Computed values

[DFT-HSE06] mercury(II) hexafluorosilicate (No. 225) (remark: or more): minimum vertical separation between the two lowest conduction bands near the CBM (HSE06) = 3 eV, smallest HSE06 direct gap between the first and second conduction bands near the band edge (up to 5 eV) = 5.00 eV